Task: estimate the PBEsol result for ZrO$_{2}$ (polar orthorhombic, No. 29) doped with La on 12.5% of cation sites and F on 6.25% of anion sites (fully relaxed, one Zr$_{28}$La$_{4}$O$_{60}$F$_{4}$ SQS, uniform shift-across (SA) switching path through Pbcm, O passing through the cation planes) (remark: not checked against measurements).
Answer: switching barrier 131.4 meV per formula unit, energy of the reversed state relative to the start, with the dopants left in place 14.5 meV per formula unit and spontaneous polarization (half the charge switched along c) 66.5 μC/cm²

Q: What does r2SCAN give for F trapped at a vacancy of Ru in RuSi in Pm-3m (F next to 3 Si and 1 Ru) (remark: rough, from a coarse k-mesh)?
A: The relaxation volume is 2.0 Å³.